* orthorhombic YMoB4 (#55): r²SCAN+rVV10 shear modulus of elasticity 202 GPa, Young's modulus (Y) 466 GPa
* ScIn3S6 (R3): r²SCAN+rVV10 shear modulus of elasticity 30 GPa, Young's modulus (Y) 81 GPa
* orthorhombic SrCd4Ge2 (#65): r²SCAN shear modulus of elasticity 21 GPa, Young's modulus (Y) 57 GPa
* tetragonal Zr2Nb2Rh (#139): r²SCAN shear modulus of elasticity 48 GPa, Young's modulus (Y) 131 GPa